LiAu4F5 (lithium gold fluoride) (I4), (3 1 0) face
functional: r²SCAN+rVV10
remark: perhaps lowered by a distortion
surface energy: 0.45 J/m2